With PBEsol, we obtain for In3GaAlP5 [Imm2] a cell volume per atom of 23.2 Å^3/atom.

With MACE-MPA-0 (machine-learned potential), we obtain for Zn₄S₃Se [Amm2] a cell volume per atom of 21.1 Å^3/atom.

With PET-MAD-S 1.6 (machine-learned potential), we obtain for a neutral Ti-on-Nb antisite (Ti_Nb) in Ti₅Nb intermetallic [P6/mmm] (36-atom cell, Ti-rich) a defect formation enthalpy ΔH_f of -0.09 eV.

Calculations on Se-site Cl (Cl_Se) (site 2 of 4) in Cd₃Hg₃S₂Se₄ [P3m1] (1 in 12) with r2SCAN yield a ΔE_sub of -0.21 eV.

With r2SCAN, we obtain for Ba substituting for Ac in Ac3In [P63/mmc] (1 in 18) a density of states N(E) averaged over approximately E_F ± 0.4 eV of 1.056 states/eV per atom.

Calculations on a neutral Te vacancy (site 2 of 6) in BiSb3Te6 [Cm] (30-atom cell) with r2SCAN+rVV10 yield a calculated HOMO-LUMO gap of 0.039 eV.

With PBE+D3(BJ), we obtain for a 2D slab of Ge₃H (with Br for the outermost H) a VBM depth below vacuum of 5.46 eV.

With LDA, we obtain for Zn-site Al (Al_Zn) in lead zinc oxide (PbZnO₂) [P4/nmm] (under +2% of biaxial strain in the (001) plane (on the ordered crystal's own axes), 25% Al) a calculated widest gap in the density of states around E_F of 0.304 eV and a calculated HOMO-LUMO gap of 0.000 eV.

Calculations on the (10-10) surface of wurtzite AlP [P63mc] (10.1 Å film) with r2SCAN (remark: doubtful: it includes the strain energy of another functional's geometry) yield a surface energy γ of 0.92 J m⁻².

With r2SCAN, we obtain for a neutral Hf-on-Ta antisite (Hf_Ta) (site 1 of 3) in hafnium zirconium tantalum nitride (Hf₂ZrTa₃N₆) [P3m1] (48-atom cell, from the pure elements) (remark: doubtful) a defect formation enthalpy ΔH_f of -1.15 eV.

With PBE+D3, we obtain for K-site Na (Na_K) in α-KHF₂ [I4/mcm] (1 in 8) a calculated widest gap in the density of states around E_F of 7.223 eV and a calculated HOMO-LUMO gap of 7.223 eV.

With PBE, we obtain for a neutral vacancy on the Al sublattice (V_Al) (site 1 of 2) in indium gallium aluminum nitride (InGaAl₂N₄) [I-4] (32-atom cell, from the pure elements) a defect formation enthalpy ΔH_f of 8.87 eV.